DFT results

amorphous GaZnO_x (Ga/Zn = 2/1), Ga atom (bonded to 4 O at 1.81 to 1.90 Å) (the higher in coupling of 2 such), defect-free, melt-quenched sample 8 by LAK on r2SCAN geometries (remark: such values missed their lab check; a learned potential made the glass) → quadrupole coupling C_Q of ⁷¹Ga 13.7 MHz
GaAs, gallium vacancy adjacent to an arsenic-on-gallium antisite defect, charge 0, spin 1/2, about C1 symmetry, nucleus: As with 4 Ga at 2.45 to 2.47 Å, 4.05 Å from the atom with the most spin by r2SCAN on HSE06 geometries (remark: probably depends on the cell's size; the isotropic part lacks core polarization; in a test radical the isotropic part was over 25% off the all-electron value) → isotropic ⁷⁵As hyperfine coupling a 22.8 MHz, axial ⁷⁵As hyperfine coupling b (A∥ = a + 2b) 16.0 MHz